First-principles data

| crystal | case | method | remark | result |
|---|---|---|---|---|
| silicon (100) surface (2×1) whose dimers each carry one hydrogen atom and one OH group, with all the groups on the same side of the row | Si atom (bonded to 2 H, and to O of the surface) of intact adsorbed SiH2, adsorbed at an areal density of 0.85/nm² | HSE06 ΔSCF on r²SCAN+rVV10 geometries | its lab check passed, but had no case like this; the surface is metastable, as it has a lower form; at best metastable, as a reacted form is lower | E<sub>B</sub>(Si 2p3/2) (adsorbate-free surface E<sub>vac</sub> = 0, calibrated to one experimental line) 104.43 eV; ΔE<sub>B</sub>(Si 2p3/2) relative to the substrate line 0.75 eV |
| Si<sub>0.5</sub>Ge<sub>0.5</sub>(100)-2×1 with 1 ML of H (one on every dimer atom) | surface Si atom (bonded to Si and 2 Ge, and to O of the adsorbate; level with the adsorbate-free surface's top heavy atom) beside reacted HCHO (turned into CH3O (with H from the slab, on Si)), adsorbed at an areal density of 0.82/nm² | HSE06 ΔSCF on r²SCAN+rVV10 geometries | one random arrangement of the alloy; other products may be lower | E<sub>B</sub>(Si 2p3/2) (adsorbate-free surface E<sub>vac</sub> = 0, calibrated to one experimental line) 104.78 eV; ΔE<sub>B</sub>(Si 2p3/2) relative to the substrate line 0.78 eV |
| bare (0001)-oriented β-Si<sub>3</sub>N<sub>4</sub> surface | surface Si atom (bonded to 3 N, and to F of the adsorbate; 0.3 Å below the adsorbate-free surface's top heavy atom) beside intact adsorbed CHF3, adsorbed at an areal density of 0.67/nm² | PBEsol ΔSCF on r²SCAN+rVV10 geometries | its lab check passed, but had no case like this; the surface is metastable, as it has a lower form; at best metastable, as a reacted form is lower | E<sub>B</sub>(Si 2p3/2) (adsorbate-free surface E<sub>vac</sub> = 0, calibrated to one experimental line) 107.41 eV; ΔE<sub>B</sub>(Si 2p3/2) relative to the substrate line 0.69 eV |
| bare, unpassivated (001) surface of the monoclinic polymorph of HfO<sub>2</sub> | Si atom (bonded to 4 O, and to O of the surface) of intact adsorbed Si(OEt)4, adsorbed at an areal density of 0.95/nm² | r²SCAN ΔSCF on r²SCAN+rVV10 geometries | its lab check passed, but had no case like this; the surface is metastable, as it has a lower form; partly dissociated, with a bond stretched by over 18%; at best metastable, as a reacted form is lower | E<sub>B</sub>(Si 2p3/2) (adsorbate-free surface E<sub>vac</sub> = 0, calibrated to one experimental line) 108.10 eV |
| amorphous SiO<sub>2</sub> with 4.1 Si-CH<sub>3</sub> groups/nm² | surface Si atom (bonded to 3 O, and to N of the adsorbate; 1.5 Å below the adsorbate-free surface's top heavy atom) beside reacted atomic N (turned into CH3N (with CH3 from the slab, on Si)), adsorbed at an areal density of 0.69/nm² | HSE06 ΔSCF on r²SCAN+rVV10 geometries | its lab check passed, but had no case like this; one small patch, and a learned potential made the glass; other products may be lower | E<sub>B</sub>(Si 2p3/2) (adsorbate-free surface E<sub>vac</sub> = 0, calibrated to one experimental line) 107.73 eV; ΔE<sub>B</sub>(Si 2p3/2) relative to the substrate line -0.37 eV |
| (0001)-oriented wurtzite-phase ZnO, surface-hydroxylated to 5.6 bridging OH groups/nm² | Si atom (in H8NSi3; bonded to 2 H and N, and to O of the surface; Si-N 1.80 Å, Si-surface O 1.60 Å) of reacted trisilylamine (split into H8NSi3 (on O and Zn) and H (on Zn)), adsorbed at an areal density of 0.92/nm² | PBEsol ΔSCF on r²SCAN+rVV10 geometries | its lab check passed, but had no case like this; the slab has an unscreened polarization field; the slab's own field lowers the top's lines by roughly 0.2 eV against the substrate's; other products may be lower | E<sub>B</sub>(Si 2p3/2) (adsorbate-free surface E<sub>vac</sub> = 0, calibrated to one experimental line) 104.40 eV |